Calculations on Au_Zn in wurtzite ZnO [#186] (q = +1, Au displaced from the lattice site after relaxation) with HSE06 (partly with r2SCAN force constants) + T-matrix (remark: not checked against measurements; the defect's scattering is probably a little low; a charged defect's resonance can depend on the cell's size) yield a lowest resonance frequency of phonon scattering from scattering phase shifts, sharp and broad resonances alike of 2.0 THz.